## wurtzite AlN alloyed with Sc at 8.33% of the cation sites, (0001) film at 0% biaxial strain, one quasi-random Al44Sc4N48 cell
LDA results
remark: the same calculation in r2SCAN+rVV10 missed its lab check
piezoelectric coupling coefficient kt^2: 11.1 %

## wurtzite AlN with 16.7% Li and 16.7% V on the cation sublattice, stress-free, one quasi-random Al32Li8V8N48 cell
HSE06 results
remark: the same calculation in r2SCAN+rVV10 missed its lab check; only r2SCAN+rVV10 found the lowest electronic state
piezoelectric coupling coefficient kt^2: 18.6 %

## wurtzite GaN with 8.33% Ca and 8.33% Ti on the cation sublattice, stress-free, one quasi-random Ga40Ca4Ti4N48 cell
LDA results
remark: not checked against measurements
piezoelectric coupling coefficient kt^2: 3.8 %

## wurtzite Al₀.₇₅Sc₀.₂₅N alloyed with La at 8.33% of the cation sites, (0001) film at -1% biaxial strain, one quasi-random Al32Sc12La4N48 cell
r²SCAN results
remark: the same calculation in r2SCAN+rVV10 missed its lab check
piezoelectric coupling coefficient kt^2: 11.5 %

## wurtzite Al₀.₇₅Sc₀.₂₅N co-doped with 4.17% C and 4.17% O on the anion sublattice, stress-free, one quasi-random Al36Sc12C2N44O2 cell
GGA-PBEsol results
remark: the same calculation in r2SCAN+rVV10 missed its lab check
piezoelectric coupling coefficient kt^2: 20.2 %

## wurtzite AlN alloyed with B at 8.33% of the cation sites, (0001) film at -1% biaxial strain, one quasi-random Al44B4N48 cell
r2SCAN+rVV10 results
remark: this method missed its lab check
piezoelectric coupling coefficient kt^2: 3.6 %

## wurtzite AlN with Ca on 4.17% of the cation sites and Sn on 4.17% of the cation sites, stress-free, one quasi-random Al44Ca2Sn2N48 cell
r2SCAN+rVV10 results
remark: this method missed its lab check
piezoelectric coupling coefficient kt^2: 7.5 %

## wurtzite Al0.75Sc0.25N with O on 6.25% of the anion sites and compensating vacancies on 2.08% of the cation sites, stress-free, one quasi-random Al35Sc12N45O3 cell
HSE06 results
remark: the same calculation in r2SCAN+rVV10 missed its lab check
piezoelectric coupling coefficient kt^2: 14.2 %

## wurtzite GaN with Be on 12.5% of the cation sites and Ti on 12.5% of the cation sites, stress-free, one quasi-random Ga36Be6Ti6N48 cell
HSE06 results
remark: not checked against measurements
piezoelectric coupling coefficient kt^2: 2.4 %

## wurtzite Al₀.₇₅Sc₀.₂₅N with 4.17% Ca and 4.17% Zr on the cation sublattice, stress-free, one quasi-random Al32Sc12Zr2Ca2N48 cell
r²SCAN results
remark: the same calculation in r2SCAN+rVV10 missed its lab check
piezoelectric coupling coefficient kt^2: 15.9 %

## wurtzite Al0.67Sc0.33N with C on 2.08% of the anion sites and O on 2.08% of the anion sites, stress-free, one quasi-random Al32Sc16CN46O cell
r²SCAN results
remark: the same calculation in r2SCAN+rVV10 missed its lab check
piezoelectric coupling coefficient kt^2: 18.8 %

## wurtzite Ga₀.₇₅Sc₀.₂₅N alloyed with Y at 4.17% of the cation sites, stress-free, one quasi-random Ga34Sc12Y2N48 cell
r²SCAN results
remark: not checked against measurements
piezoelectric coupling coefficient kt^2: 8.3 %

## wurtzite GaN alloyed with Gd at 8.33% of the cation sites, stress-free, one quasi-random Ga44Gd4N48 cell
r²SCAN results
remark: not checked against measurements
piezoelectric coupling coefficient kt^2: 2.7 %

## wurtzite AlN:Zr with 18.8% cation-site substitution and 6.25% of cation sites vacant for charge compensation, stress-free, one quasi-random Al36Zr9N48 cell
HSE06 results
remark: the same calculation in r2SCAN+rVV10 missed its lab check
piezoelectric coupling coefficient kt^2: 9.9 %

## wurtzite GaN with 16.7% Mg and 16.7% Ti on the cation sublattice, (0001) film at 0% biaxial strain, one quasi-random Ga32Mg8Ti8N48 cell
r²SCAN results
remark: not checked against measurements
piezoelectric coupling coefficient kt^2: 3.5 %

## wurtzite Zn0.67Mg0.33O with Sc on 4.17% of the cation sites and compensating vacancies on 2.08% of the cation sites, stress-free, one quasi-random Zn29Mg16Sc2O48 cell
HSE06 results
remark: not checked against measurements; functionals disagree widely
piezoelectric coupling coefficient kt^2: 34.3 %

## wurtzite GaN with Mg on 4.17% of the cation sites and Ta on 2.08% of the cation sites, stress-free, one quasi-random Ga45Mg2TaN48 cell
LDA results
remark: not checked against measurements
piezoelectric coupling coefficient kt^2: 2.1 %

## wurtzite AlN with Mg on 12.5% of the cation sites and Zr on 12.5% of the cation sites, with the dopants filling adjacent basal planes in turn, stress-free, Al36Mg6Zr6N48 cell
LDA results
remark: the same calculation in r2SCAN+rVV10 missed its lab check
piezoelectric coupling coefficient kt^2: 7.0 %

## wurtzite AlN with Mg on 12.5% of the cation sites and Si on 12.5% of the cation sites, stress-free, one quasi-random Al36Mg6Si6N48 cell
GGA-PBEsol results
remark: the same calculation in r2SCAN+rVV10 missed its lab check
piezoelectric coupling coefficient kt^2: 7.7 %

## wurtzite AlN alloyed with La at 16.7% of the cation sites, (0001) film at +3% biaxial strain, one quasi-random Al40La8N48 cell
r²SCAN results
remark: the same calculation in r2SCAN+rVV10 missed its lab check
piezoelectric coupling coefficient kt^2: 7.7 %

## wurtzite GaN alloyed with B at 16.7% of the cation sites, (0001) film at -2% biaxial strain, one quasi-random Ga40B8N48 cell
GGA-PBEsol results
remark: not checked against measurements
piezoelectric coupling coefficient kt^2: 0.1 %

## wurtzite AlN alloyed with Cr at 25% of the cation sites, stress-free, one quasi-random Al36Cr12N48 cell
HSE06 results
remark: the same calculation in r2SCAN+rVV10 missed its lab check
piezoelectric coupling coefficient kt^2: 16.3 %

## wurtzite AlN with 8.33% Ca and 8.33% Si on the cation sublattice, (0001) film at +1% biaxial strain, one quasi-random Al40Ca4Si4N48 cell
r2SCAN+rVV10 results
remark: this method missed its lab check
piezoelectric coupling coefficient kt^2: 9.6 %

## wurtzite AlN with 16.7% Zn and 16.7% Ti on the cation sublattice, (0001) film at -3% biaxial strain, one quasi-random Al32Zn8Ti8N48 cell
LDA results
remark: the same calculation in r2SCAN+rVV10 missed its lab check
piezoelectric coupling coefficient kt^2: 2.5 %

## wurtzite Al₀.₇₅Sc₀.₂₅N with 8.33% Ca and 8.33% Ti on the cation sublattice, stress-free, one quasi-random Al28Sc12Ti4Ca4N48 cell
HSE06 results
remark: the same calculation in r2SCAN+rVV10 missed its lab check
piezoelectric coupling coefficient kt^2: 18.2 %

## wurtzite ZnO alloyed with Ca at 16.7% of the cation sites, stress-free, one quasi-random Zn40Ca8O48 cell
r²SCAN results
remark: not checked against measurements
piezoelectric coupling coefficient kt^2: 15.0 %

## wurtzite GaN with 8.33% Mg and 8.33% Ti on the cation sublattice, (0001) film at +2% biaxial strain, one quasi-random Ga40Mg4Ti4N48 cell
r²SCAN results
remark: not checked against measurements
piezoelectric coupling coefficient kt^2: 4.7 %

## wurtzite Al₀.₇₅Sc₀.₂₅N alloyed with Zn at 2.08% of the metal sites and O at 2.08% of the non-metal sites, stress-free, one quasi-random Al35Sc12ZnN47O cell
GGA-PBEsol results
remark: the same calculation in r2SCAN+rVV10 missed its lab check
piezoelectric coupling coefficient kt^2: 17.8 %

## wurtzite BeO with Mg on 4.17% of the cation sites, stress-free, one quasi-random Be46Mg2O48 cell
LDA results
remark: not checked against measurements
piezoelectric coupling coefficient kt^2: 1.3 %

## wurtzite AlN with 8.33% Mg and 4.17% Ta on the cation sublattice, stress-free, one quasi-random Al42Mg4Ta2N48 cell
LDA results
remark: the same calculation in r2SCAN+rVV10 missed its lab check
piezoelectric coupling coefficient kt^2: 11.0 %

## wurtzite GaN with 8.33% Zn and 8.33% Hf on the cation sublattice, (0001) film at 0% biaxial strain, one quasi-random Ga40Zn4Hf4N48 cell
GGA-PBEsol results
remark: not checked against measurements
piezoelectric coupling coefficient kt^2: 3.5 %

## wurtzite AlN alloyed with In at 33.3% of the cation sites, (0001) film at -2% biaxial strain, one quasi-random Al32In16N48 cell
r2SCAN+rVV10 results
remark: this method missed its lab check
piezoelectric coupling coefficient kt^2: 2.9 %